Simulation summary

Crystal; Symmetry; Method; Remark; Energy of mixing from MnSe2 and VSe2 in the P-3m1 structure [meV/atom]
MnV3Se8; No. 164; HSE; doubtful: it includes the strain energy of another functional's geometry; -5.102